Simulation summary

- caesium oxide (Pnnm): PBEsol total-energy difference E − E_R3̄m 67.55 meV atom⁻¹
- TaCo₃ (I4/mmm): PET-OMat-S (machine-learned potential) total-energy difference E − E_R3̄m 45.63 meV atom⁻¹